Computed values

compound  space group  case  method  remark  result
hexagonal CdPdCa  P-62m  -  phonons alone in PBEsol, at 300 K  -  electron MFP at room temperature 17.0 nm
orthorhombic Bi2PdBa  Cmcm  -  r²SCAN+rVV10  -  volume 30.5 Å³/atom
trigonal Zn4PbTe5  P3m1  -  DFT-HSE06  -  theoretical E_g (direct) 1.86 eV
NbV6Sb  Pmm2  -  DFT-PBE  -  volume 15.0 Å³/atom
hexagonal SnNaN  P63mc  -  DFT-r2SCAN  -  m_e* 0.22 mₑ
rhombohedral BePd7  R32  -  DFT-r2SCAN  -  formation energy -0.12 eV per atom
rhombohedral SnPbK2O3  R3m  -  DFT-r2SCAN  -  formation energy -1.48 eV per atom
monoclinic In2Te2ICl  Pm  -  r²SCAN+rVV10  -  theoretical E_gap 1.58 eV
tetragonal SnHgNa2S4  I-42m  -  DFT-r2SCAN  without LO-TO splitting  highest phonon wavenumber at q = 0 (without LO–TO splitting) 346 cm^-1
hexagonal Pt2Mg3K  P6/mmm  -  r²SCAN+rVV10  -  D_calc 6.04 g/cm³; formation energy with respect to competing phases 206 meV per atom; atomisation energy per atom 3.54 eV per atom; D(E_F) 0.32 per eV per atom
cubic Mo4C2H  Fd-3m  -  DFT-r2SCAN  -  net spin moment 0.00 μ_B/atom
trigonal Cd2CaSb2  P-3m1  temperature: 300, grain: 50  Boltzmann equation in PET-MAD, on a structure that the potential relaxed and DFT didn't  -  coherence (tunnelling) conductivity normalised to total κ_L at room temperature (BTE, MLIP force constants) 9 %; relative contribution of four-phonon processes to the scattering of heat-carrying modes at room temperature, from the Boltzmann transport equation with a machine-learned potential 11 %; mean free path above which phonons carry half of the heat at room temperature (Boltzmann transport, machine-learned potential) 27.7 nm; average lattice thermal conductivity at room temperature for a grain size of 50 nm (BTE, machine-learning potential) 1.01 W/m-K